Compound & Space group & Case & Theory & Remark & Result \\
\hline
CuWO4 & P21/c, No. 14 & (001) face, film thickness 5.3 Å & hybrid DFT (HSE06) & not the ground state & total magnetic moment per atom 0.17 Bohr magnetons per atom \\
LaFeIrSi2 & I-4m2, No. 119 & Ca replacing La (Ca_La), 1 in every 5 substituted & PET-OMAD-S (machine-learned potential) & - & ΔE_sub 0.62 eV \\
CuNiIrS4 & Imma, No. 74 & neutral Cu interstitial (Cu_i), 28-atom supercell, referenced to the pure elements & PET-OMat-S (machine-learned potential) & - & formation energy E_f 0.87 eV \\
ordered In0.25Ga0.75P0.25As0.75 & P1, No. 1 & Si replacing As (Si_As) (next to 2 Ga and 2 In), 1 in every 12 substituted & DFT (r2SCAN) & - & a-axis length 4.011 Å; lattice parameter b 7.012 Å; lattice parameter c 7.033 Å; average of the 4 shortest interatomic distances from the doping site 2.451 Å; atomic volume change ΔΩ/Ω0 -0.255 % \\
In2Ga2BAs5 & Cm, No. 8 & (010) face, film thickness 7.9 Å & DFT (r2SCAN) & - & surface energy 0.51 J/m² \\
Y3ZnN & Cmcm & (100) surface, 5.3 Å film & DFT (r2SCAN) & - & average nearest-neighbor distance 2.419 Å; film thickness (nucleus to nucleus) 3.937 Å; min. internuclear distance 2.253 Å \\
Mg2AgPd3Al4 & P1, No. 1 & - & MACE-MPA-0 (machine-learned potential) & - & GH 27.85 GPa; modulus of elasticity (Hill average) 74.65 GPa; Γ-point frequency of the computational cell's topmost phonon branch 355.1 cm⁻¹; ν (Hill average) 0.340; longitudinal wave velocity of the polycrystalline aggregate 4.456 km s⁻¹; vt (polycrystal) 2.194 km s⁻¹ \\
TiNbW4N6 & Pmm2 & neutral Ti vacancy, 48-atom cell, from the pure elements & DFT (PBEsol) & - & formation energy E_f 2.17 eV \\